We ran DFT (r2SCAN) on interstitial oxygen in amorphous indium gallium zinc oxide (In:Ga:Zn = 1:3:6) (site that forms a peroxide in charge state 0, with O–Zn bond lengths of 1.96 and 1.98 Å for one O and 2.01 and 2.07 Å for the other, EF at the CBM, referenced to ½O2) (remark: a learned potential made the glass; not checked against measurements, and a related check on crystals missed; one site in one model; includes a lasting rearrangement of the glass) and found that its E_form, charge state 0 is 0.67 eV.

We ran RPBE ΔSCF on r²SCAN+rVV10 geometries on a Cl atom (bonded to Si, and to Ni of the surface; one of 2 alike) of intact adsorbed SiCl4 on pristine NiSi(010) in the Pnma setting with b as the smallest lattice parameter (areal coverage of 0.89 per square nanometer) (remark: its lab check passed, but had no case like this; the thin slab distorts; the surface is metastable, as it has a lower form; at best metastable, as a reacted form is lower) and found that its binding energy of the Cl 2p3/2 photoemission line (zero at the Fermi level, calibrated using one measured line) is 198.46 eV.

We ran ωB97M-V//r²SCAN+rVV10 on the reaction Sc(Me2amd)2* + F* + H(Me2amd)(g) → Sc(Me2amd)3* + HF(g) (Me2amd = N,N'-dimethylacetamidinate) at a top Sc atom (originally bonded to 5 F) on fivefold-coordinated site on ScF3(100) (surface area of 1.62 nm² per cell) (remark: not checked against measurements; a state may be metastable; crowded by its periodic images; includes a rearrangement of the surface) and found that its reaction energy of the ligand's uptake is 0.80 eV.

We ran PBEsol (partly with r²SCAN force constants) + T-matrix and Boltzmann transport on a calcium substitutional (Ca_C) in C in Fd-3m (defects of charge -2, ignoring scattering from mobile carriers) (remark: the same calculation in r2SCAN missed its lab check on dopants that give free carriers; from a small supercell, whose images affect the defect strongly) and found that its defect concentration nd that lowers κL by 10% at 300 K is 1.7e+18 per cm³ and its defect concentration nd that lowers κL by 50% at 300 K is 1.9e+19 per cm³.